First-principles data

LAK run on SnZr2CGe2 (No. 119) (remark: doubtful) finished: density of states within about 0.2 eV of the Fermi level = 0.378 states/eV per atom
DFT-LDA run on BaCdPF (No. 129), +3% isotropic strain within the (001) plane finished: calculated smallest direct gap = 0.711 eV